- BiInSb2Te6, As substituting for Te (next to 1 In and 2 Sb) in a sheet, 1 in 12: HSE (remark: doubtful: the moment doesn't fit the electron count, so bands are partly filled on this k-mesh) computed widest DOS gap near the Fermi level E_F 0.376 eV, computed E_gap (HOMO-LUMO) 0.000 eV, net spin magnetic moment per cell 0.500 Bohr magnetons, maximum local spin moment 0.130 Bohr magnetons